the gas-phase reaction HfCpCl3 + cyclo[OSiH2OSiH2OSiH2] → Hf(OSiH2OSiH2OSiH2(cyclo[CHCHCHCHCH]))Cl3 (second reactant: a molecular model of a siloxane ring of three Si; surface modeled: silica) was studied in transition-state theory with Eckart tunneling on ωB97M-V//ωB97X-D3(BJ) (remark: not checked against measurements; another of the model's groups binds in the highest saddle, which may lie too low), where its base-10 logarithm of the limiting high-pressure rate constant k_∞ in cm³ molecule⁻¹ s⁻¹ at 100 °C equals -37.7, its base-10 logarithm of the limiting high-pressure rate constant k_∞ in cm³ molecule⁻¹ s⁻¹ at 200 °C equals -33.2, its base-10 logarithm of the limiting high-pressure rate constant k_∞ in cm³ molecule⁻¹ s⁻¹ at 300 °C equals -30.2 and its base-10 logarithm of the limiting high-pressure rate constant k_∞ in cm³ molecule⁻¹ s⁻¹ at 400 °C equals -28.1.
the protonolysis reaction Sn(OH)2Cl2(g) + H2O(g) → Sn(OH)3Cl(g) + HCl(g) was studied in transition-state theory with Eckart tunneling on ωB97M-V//ωB97X-D3(BJ) (remark: this method missed its lab check on rates), where its base-10 logarithm of the limiting high-pressure rate constant k_∞ in cm³ molecule⁻¹ s⁻¹ at 100 °C equals -19.9, its base-10 logarithm of the limiting high-pressure rate constant k_∞ in cm³ molecule⁻¹ s⁻¹ at 200 °C equals -18.7, its base-10 logarithm of the limiting high-pressure rate constant k_∞ in cm³ molecule⁻¹ s⁻¹ at 300 °C equals -17.9 and its base-10 logarithm of the limiting high-pressure rate constant k_∞ in cm³ molecule⁻¹ s⁻¹ at 400 °C equals -17.3.